[DFT (r2SCAN)] tetragonal VGe2 in I4/mmm, #139: cell parameter a = 3.259 Å, lattice parameter c = 8.177 Å, crystallographic density Dx = 7.502 g/cm³, average distance from each atom to its closest neighbor = 2.638 Å
[BLYP] rhombohedral In3AlPAs3 in R3m, #160, +3% uniaxial strain along [1-100], other dimensions held: calculated electronic band gap = 0.0 eV
[DFT-PBEsol] CaLiAuAl in Cmc21: ΘD (elastic) = 238.7 K
[hybrid DFT (HSE06)] orthorhombic BaAg2P4 in Fddd, #70: formation energy per atom = -0.3 eV/atom
[hybrid DFT (HSE06)] orthorhombic W3V in Cmmm, #65: DOS within ~0.2 eV of EF = 0.343 states/eV per atom, average band velocity magnitude at EF = 6.968 10⁵ m/s
[DFT (r2SCAN)] cubic MgY3O in Pm-3m, #221: atomic volume = 23 Å³/atom
[r2SCANh] orthorhombic SrSc2O4 in Cmcm, #63: calculated electronic band gap = 4.2 eV
[PET-OMat-S (machine-learned potential)] Cd7S4Se3 in R3m: C44 = 14.60 GPa, νH = 0.348, polycrystalline longitudinal elastic wave velocity vl = 3.799 km/s, aggregate shear-wave velocity VS = 1.833 km/s, ΘD (elastic) = 202.7 K